α-titanium, +1.6% biaxial strain in the (0001) plane
functional: GFN1-xTB (tight binding)
wavenumber of the lowest-lying optical phonon at the Brillouin zone centre (negative if imaginary): 154.7 cm^-1

NaLaS2 (space group I41/amd), started as Fdd2
functional: PBE+D3(BJ)
theoretical energy band gap: 2.26 eV

O6PbSrZr2 (space group I-42m, #121), -1.5% biaxial strain in the (001) plane
functional: DFT-PBEsol
wavenumber of the lowest-lying optical phonon at the Brillouin zone centre (negative if imaginary): -74.86 cm^-1

Mg3PSb (space group P3m1, #156), at 6 GPa
functional: DFT-PBE
theoretical Eg^dir: 0.932 eV

GeO6Si2 (space group C2, #5), -0.75% uniaxial strain along [001]
functional: DFT-PBE
remark: doubtful
harmonic mean of the directional hole effective masses: 3.422 m_0

ORb (space group F-43m, #216)
functional: WC
DOS within ~0.2 eV of EF: 4.443 states/eV per atom
⟨vF⟩: 0.690 10⁵ m/s
E − E(P-62m): 734.8 meV/atom

BiFe2P (space group P-6m2, #187), at 2.5 GPa
functional: DFT-PBE
DOS within ~0.2 eV of EF: 1.119 states/eV per atom
⟨vF⟩: 2.135 10⁵ m/s
spin polarization around the Fermi energy: -65.70 %
largest single-site spin moment (m_max): 1.048 μB

CHfN5Nb5 (space group P3m1, #156), at 12 GPa
functional: DFT-PBEsol
average volume per atom: 10.4 Å3/atom